A selenium-on-nitrogen substitution in YAl₃N₄ in Cm (ordered-alloy cell, site 2a, Al coordination number 4, mean interatomic distance to these Al atoms 2.02 Å) was studied in r2SCAN meta-GGA, where its net atomic charge of Se from Bader analysis, defect charge state +1 equals -1.63 e. Se on O's site in rhombohedral BaTiO3 in R3m was studied in r2SCAN meta-GGA, where its net atomic charge of Se from Bader analysis, defect charge state +4 equals 0.84 e, its net atomic charge of Se from Bader analysis, defect charge state +2 equals -0.15 e and its net atomic charge of Se from Bader analysis, defect charge state 0 equals -1.02 e.